According to r²SCAN, PtTe2 [P-3m1] (-1.5% biaxial strain in the (10-10) plane) (remark: without LO-TO splitting) has a highest Γ-point phonon frequency of 172 cm-1.
At the GGA-PBE level, Ga<sub>6</sub>NP<sub>5</sub> [C222] shows a cell volume per atom of 19.1 Å3/atom.
According to r2SCAN+D3(BJ), PtPdTe<sub>2</sub>S<sub>2</sub> [Pm] (-0.8% (001) biaxial strain) has a cell volume per atom of 21.1 Å3/atom.
According to PBE+U, GeFe<sub>2</sub>O<sub>4</sub> [I4<sub>1</sub>/amd] has a formation enthalpy of -1.83 eV atom⁻¹.
At the GGA-PBE level, the iron gold oxide Fe<sub>3</sub>Au<sub>3</sub>O<sub>8</sub> [R32] (-3% (0001) biaxial strain) shows a density of states N(E) averaged over approximately E<sub>F</sub> ± 0.4 eV of 0.571 states/eV per atom, a spin polarisation in the vicinity of the Fermi level of -58.61 %, a highest spin magnetic moment among all atomic sites of 2.427 μB and a mean in-plane stress σ<sub>∥</sub> (positive = tensile) of -4.348 GPa.
According to r2SCAN+rVV10, As<sub>3</sub>Ga<sub>3</sub>N<sub>4</sub>Sb<sub>2</sub> [P3m1] (at a pressure of 2 GPa) has a density of states N(E) averaged over approximately E<sub>F</sub> ± 0.4 eV of 0.317 states/eV per atom.
According to GGA-PBEsol, intermetallic Fe<sub>2</sub>CoPtNi<sub>8</sub> [Amm2] (uniaxial [001] strain of -1.2%) has a cell volume per atom of 10.9 Å3/atom.
According to GFN1-xTB (tight binding), Sn<sub>2</sub>Si<sub>3</sub>Ge<sub>5</sub> [R3m] (uniaxial [0001] strain of +1.5%) has a cell volume per atom of 25.1 Å3/atom.
At the HSE level, the lutetium niobium oxide LuNbO<sub>4</sub> [P-4m2] shows a theoretical minimum direct band gap of 3.439 eV.
According to RPBE, the silver iodide Ag<sub>2</sub>I<sub>3</sub> [R-3c] (at a pressure of 8 GPa) has a density of states N(E) averaged over approximately E<sub>F</sub> ± 0.2 eV of 0.797 states/eV per atom.
At the HSE level, the vanadium tin sulfide VSnS<sub>4</sub> [P3m1] (-1.5% (0001) biaxial strain) shows a magnetization M of 0.17 μ_B/atom.
According to r2SCAN+D4, the copper zinc oxide CuZnO<sub>2</sub> [P3m1] (remark: doubtful: it includes the strain energy of another functional's geometry) has a formation enthalpy of -1.06 eV atom⁻¹.
According to PET-OMat-S (machine-learned potential), Ge<sub>3</sub>Sn [C2/m] has a cell volume per atom of 26.9 Å3/atom.
At the GGA-PBE level, SiWO<sub>5</sub> [Pm] (+1% (001) biaxial strain) shows a theoretical band gap of 2.53 eV.
At the GGA-PBEsol level, FeCoGa2 [P4/mmm] (-1.2% uniaxial strain along [110]) shows an average lateral strain of 0.346 %.
At the SevenNet-0 (machine-learned potential) level, HfWO5 [Amm2] (remark: without LO-TO splitting) shows a highest Γ-point phonon frequency of 879 cm-1.
At the GFN1-xTB (tight binding) level, 19H-SiC [P3m1] (+0.75% (11-20) biaxial strain) shows a theoretical minimum direct band gap of 3.028 eV. Measurements on unstrained SiC (3C, F-43m) find a smallest direct gap of 6.0 eV (298 K).
According to LDA, corundum-type In2O3 [R-3c] (+4.5% shear strain between [1-100] and [0001]) has a theoretical band gap of 1.06 eV. Measurements on unstrained In2O3 (corundum type, R-3c) find a band gap of 3.0 eV (approximate).
At the r2SCAN+D3(BJ) level, B1 AlN shows a theoretical band gap of 5.54 eV. Experimentally, AlN (wurtzite, P63mc) has a band gap of 6.2 eV (300 K, direct).
At the GGA-PBE level, Ga<sub>3</sub>AlAs<sub>2</sub>Bi<sub>2</sub> [Pm] (+2% biaxial strain parallel to (001), zero out-of-plane strain) shows an average nearest-neighbor distance of 2.602 Å, a min. Al–1NN distance of 2.615 Å and a longest Al–X distance (X = first-shell neighbor) of 2.809 Å.
At the PBE0 level, 2H delafossite CuInO<sub>2</sub> shows a theoretical minimum direct band gap of 3.436 eV.
At the r²SCAN level, KLaZr2O6 [P4/mmm] shows a theoretical minimum direct band gap of 3.789 eV.
At the LDA (VWN) level, the sodium silver bromide NaAgBr<sub>2</sub> [P3m1] shows an orientationally averaged effective hole mass (harmonic average) of 1.019 m₀.
According to PET-OMAD-S (machine-learned potential), Hg<sub>4</sub>SSe<sub>3</sub> [P3m1] (-1.2% (0001) biaxial strain) has an E<sub>strained</sub> − E<sub>unstrained</sub> of 1.892 meV/atom and a mean in-plane stress σ<sub>∥</sub> (positive = tensile) of -0.967 GPa.